Ga4Ni4Eu3 in No. 217 by PBE -> magnetic moment 1.9 μB per atom
Zr2Be3Zn in P63/mmc by r2SCAN -> magnetic moment 0.0 μB per atom
MgCu2S2 in No. 72 by HSEsol -> magnetic moment 0.0 μB per atom
AcScS3 in No. 62 by r2SCAN+rVV10 -> magnetic moment 0.0 μB per atom
CrKTe2 in No. 164 by r2SCAN -> magnetic moment 0.0 μB per atom
Cd4RbP3 in No. 123 by r2SCAN+rVV10 -> magnetic moment 0.0 μB per atom
gallium phosphide in No. 220 by HSE06 -> magnetic moment 0.0 μB per atom
Na2MnZrSe4 in I-4 by r2SCAN -> magnetic moment 0.0 μB per atom
AlCl2F in Cmc21 by optB86b-vdW -> magnetic moment 0.0 μB per atom
CdRbP in No. 187 by HSEsol -> magnetic moment 0.0 μB per atom
CsK2Ag3Bi2 in R-3m by PBE -> magnetic moment 0.0 μB per atom
Ba3Sr4O7 in Immm by r2SCAN -> magnetic moment 0.0 μB per atom
Fe3Co2Cs3O10 in No. 18 by r2SCAN+U -> magnetic moment 0.0 μB per atom
CrCuF6 in No. 14 by r2SCAN+U -> magnetic moment 0.0 μB per atom
Li3CuS2 in R3m by r2SCAN -> magnetic moment 0.0 μB per atom
Ac2Ba3Sb2Se3 in No. 160 by r2SCAN+rVV10 -> magnetic moment 0.0 μB per atom